Computed values

Compound & Symmetry & System & Theory & Smallest-magnitude principal value of the ¹⁴N hyperfine tensor [MHz] & ¹⁴N principal hyperfine coupling constant (middle by magnitude) [MHz] & Largest-magnitude principal value of the ¹⁴N hyperfine tensor [MHz] & Core-polarization contribution to the ¹⁴N isotropic hyperfine coupling constant [MHz] \\
\hline
beta-silicon nitride & P6$_3$/m & Si$_\text{i}$, charge -1, spin 1/2, about Cs symmetry, nucleus: N with 3 Si at 1.74 to 1.76 Å, 2.89 Å from the atom with the most spin & DFT-HSE06 & -0.84 & -1.04 & -1.46 & 0.24 \\